Calculated properties

Compound; Space group; Case; Theory; Remark; EA [eV]
ordered InAs0.5Sb0.5; No. 156; (11-20) face, 9.1 Å thick film; r²SCAN; -; 3.99
GaAlO3; No. 161; (11-20) face, 7.4 Å thick film; PBE; -; 4.89
ScGaO3; No. 12; (100) face, 12.7 Å thick film; PBE; -; 3.04
Rb2CO3; No. 193; (10-11) face, 6.1 Å thick film; PBE; -; 0.89
ordered Mg0.6Zn0.4O; No. 71; (001) face, 7.5 Å thick film; PBEsol+D3(BJ); -; 3.19
Janus SnSSe; No. 156; ultrathin sheet, 2-layer slab; r²SCAN; doubtful; 5.07
BiSbSTe2; No. 160; ultrathin sheet, 2-layer slab; HSE03; doubtful; 5.47
YSc2InN4; No. 139; (100) face, 11.6 Å thick film; PBEsol; -; 2.92